Computed values

formula, system, theory, remark, change in the electrostatic potential step (vacuum above minus below) [mV], switchable 2D polarization (half the magnitude of the change in the vertical dipole per area) [pC/m]
bilayer of H-MoSTe (Te-Mo-S from the bottom) on MoSe2 sliding from AbA BaB to AbA CbC stacking, "site order bottom to top, uppercase = anion, coherently strained layers", HSE06-D3(BJ) on r²SCAN+rVV10 geometries, not checked against measurements, 17.2, 0.076
antiparallel bilayer HfSe2 sliding from AbC AcB to AbC BaC stacking, "biaxial strain of +4%, stacking sequence read from the bottom up, capital letters denote anions", HSE06-D3(BJ) on r²SCAN+rVV10 geometries, not checked against measurements, -48.2, 0.213